Within hybrid DFT (HSE06), cubic TiIr7 (No. 225) is found to have a bulk modulus K of 366 GPa.
tetragonal LaRuZnB2 (No. 119) was studied in DFT (PBEsol), where its bulk modulus K equals 123 GPa.
SrCuGe2Si (I4mm) was studied in SevenNet-0 (machine-learned potential), where its bulk modulus K equals 66 GPa.
tetragonal Rb2NaLiTe2 (No. 115) was studied in DFT (PBEsol), where its bulk modulus K equals 19 GPa.
rhombohedral TiNbCN (No. 166) was studied in DFT (PBEsol), where its bulk modulus K equals 298 GPa.
Within rev-vdW-DF2, orthorhombic Al2S2Se (No. 71) is found to have a bulk modulus K of 66 GPa.
Within rVV10, rhombohedral Ge2ScSbSe5 (No. 160) is found to have a bulk modulus K of 34 GPa.
monoclinic Sn3Se2Te (No. 15) was studied in PET-MAD-S 1.6 (machine-learned potential), where its bulk modulus K equals 42 GPa.
Within MACE-MPA-0 (machine-learned potential), hexagonal Cu6InSn (No. 187) is found to have a bulk modulus K of 106 GPa.
Within hybrid DFT (HSE06), tetragonal Cu4Zn3Al (No. 139) is found to have a bulk modulus K of 114 GPa.
Within PET-OMat-S (machine-learned potential), monoclinic CdZn3SSe3 (No. 8) is found to have a bulk modulus K of 55 GPa.
RbK2LaCl6 (R3) was studied in MACE-MPA-0 (machine-learned potential), where its bulk modulus K equals 12 GPa.
monoclinic VCdBr4 (No. 12) was studied in HSE06+D3(BJ), where its bulk modulus K equals 26 GPa.
Sr3Ca3GeS8 (R-3m) was studied in DFT (PBEsol), where its bulk modulus K equals 52 GPa.
trigonal CaPtWO6 (No. 149) was studied in DFT (LDA), where its bulk modulus K equals 118 GPa.
Within DFT (r2SCAN), antiperovskite La3AlN (No. 221) is found to have a bulk modulus K of 69 GPa.
CsKTl2Pb2 (P4mm) was studied in DFT (r2SCAN), where its bulk modulus K equals 14 GPa.
orthorhombic K2Li2HfTe4 (No. 21) was studied in PET-OMat-S+D3(BJ) (machine-learned potential), where its bulk modulus K equals 16 GPa.
orthorhombic MgRh3B (No. 38) was studied in DFT (PBEsol), where its bulk modulus K equals 197 GPa.
monoclinic Mg3ZnS3Te (No. 6) was studied in DFT (PBEsol), where its bulk modulus K equals 54 GPa.
tetragonal PtNi5Sn2 (No. 139) was studied in SevenNet-l3i5 (machine-learned potential), where its bulk modulus K equals 156 GPa.
Ti2TaAl (Fm-3m) was studied in MACE-MPA-0 (machine-learned potential), where its bulk modulus K equals 158 GPa.
hexagonal Hf2Mn2Al3 (No. 191) was studied in PET-OMat-S (machine-learned potential) (remark: not the ground state), where its bulk modulus K equals 93 GPa.
Within rVV10, monoclinic Si5GeP6 (No. 8) is found to have a bulk modulus K of 43 GPa.
Mg3Au2In (P4/mmm) was studied in DFT (PBEsol), where its bulk modulus K equals 65 GPa.
tetragonal ScAuO (No. 129) was studied in SevenNet-l3i5+D3(BJ) (machine-learned potential) (remark: doubtful: it relaxed to a cell whose proportions differ from the given one's by over 8%), where its bulk modulus K equals 100 GPa.
Within MACE-MPA-0 (machine-learned potential), tetragonal ordered Sc0.2Ga0.8N (No. 119) is found to have a bulk modulus K of 148 GPa.
tetragonal YHfGe (No. 129) was studied in PET-OMat-S (machine-learned potential), where its bulk modulus K equals 83 GPa.
Within DFT (PBEsol), monoclinic YSc2In3Te6 (No. 12) is found to have a bulk modulus K of 36 GPa.
rhombohedral TiSi3C4 (No. 160) was studied in DFT (PBEsol), where its bulk modulus K equals 205 GPa.
trigonal TiSn2S3Se3 (No. 156) was studied in PET-OMAD-S+D3(BJ) (machine-learned potential), where its bulk modulus K equals 47 GPa.
Within PET-OMat-S (machine-learned potential), tetragonal AgCd2GaSe4 (No. 82) is found to have a bulk modulus K of 47 GPa.